{"compound": "tetragonal NbP (niobium phosphide)", "space_group": "#109", "method": "PBEsol + non-self-consistent spin-orbit coupling on rescaled r2SCAN geometries", "remark": "not checked against measurements", "bulk ballistic conductance per area at 300 K (along [100]) [×10¹⁵ S/m²]": 0.0583}
{"compound": "a free-standing (-111) film of 5 cation layers cut from monoclinic (P21/c) HfO2", "system": "with 6 H2O taken up on each face per 44 Å² cell", "method": "PBEsol on r2SCAN+rVV10 geometries", "remark": "not checked against measurements", "energy relative to the bulk monoclinic (P21/c) phase and free H2O at 0 K [meV per cation]": -293.4}
{"compound": "the gas-phase dissociative electron attachment e⁻ + GeHF3 → GeF3⁻ + H", "method": "CCSD(T)//ωB97X-D3(BJ)", "remark": "not checked against measurements", "thermochemical threshold energy at 0 K [eV]": -0.04}
{"compound": "the aqueous cleavage of the Si-O bond of SiH3-OH by HF", "system": "3 further explicit waters, etchant at 1 mol/L, associative path", "method": "ωB97M-V/SMD//B3LYP-D4", "remark": "this method missed its lab check", "gas-phase electronic part of the Gibbs energy barrier at 25 °C [kJ/mol]": 72.2, "continuum solvation part of the Gibbs energy barrier at 25 °C [kJ/mol]": -71.1, "zero-point part of the Gibbs energy barrier at 25 °C [kJ/mol]": 9.4, "thermal enthalpy part of the Gibbs energy barrier at 25 °C [kJ/mol]": -1.8, "entropic (-TΔS) part of the Gibbs energy barrier at 25 °C [kJ/mol]": 45.8}
{"compound": "tetragonal LaI2 (lanthanum diiodide)", "space_group": "#139", "system": "crystal structure from r2SCAN", "method": "r2SCAN meta-GGA", "remark": "without dispersion, so weakly bound layers or chains may lie too far apart", "product ρλ of resistivity and mean free path (constant mean free path, along a) [×10⁻¹⁶ Ω m²]": 28.1, "product ρλ of resistivity and mean free path (constant mean free path, along c) [×10⁻¹⁶ Ω m²]": 1000, "product ρλ of resistivity and mean free path (constant mean free path, from the conductivity's mean over directions) [×10⁻¹⁶ Ω m²]": 41.6}
{"compound": "the reaction Ni(iPr-amd)2* → Ni(iPr-amd)* + iPr-amd* on Al/Ni-terminated NiAl(110) precovered with 0.6 iPr-amd per nm²", "system": "1.64 nm² cell, iPr-amd: N,N'-diisopropylacetamidinate", "method": "harmonic transition-state theory on optB88-vdW//rev-vdW-DF2", "remark": "the same calculation in rev-vdW-DF2 missed its lab check on clean surfaces' barriers; the barrier may be far too high, as the top wasn't joined to the reactant; no saddle, as the path falls straight to the products; may be too fast, as any rise to the separated fragments isn't counted", "log10 of the forward rate constant in s⁻¹ (200 °C)": 5.3, "log10 of the forward rate constant in s⁻¹ (300 °C)": 5.9, "log10 of the forward rate constant in s⁻¹ (400 °C)": 6.3}
{"compound": "the reactant complex of the gas-phase reaction CoCp(CO) + Si(OH)(NH2)3 → CoH(OSi(NH2)3)Cp(CO)", "system": "triplet; second reactant: a molecular model of a silanol on nitride; surface modeled: silicon nitride", "method": "PW6B95-D3(BJ)//ωB97X-D3(BJ)", "remark": "not checked against measurements", "enthalpy at 298 K relative to the separated reactants [kJ/mol]": -60.9}
{"compound": "cubic BaF2 (barium fluoride)", "space_group": "#225", "system": "(110) slab, C1 fluorite lattice cleaved at a 2.19 Å interlayer gap, 15.3 Å slab relaxed with 1×1 in-plane periodicity, Ba and F in the outer layer of each face, for Ba located 0.07 Å below the highest surface atom", "method": "r2SCAN meta-GGA", "outward displacement from the bulk site [Å]": -0.14, "lateral displacement from the bulk site [Å]": 0.00, "Bader charge [e]": 1.71, "shortest Ba-F distance [Å]": 2.571}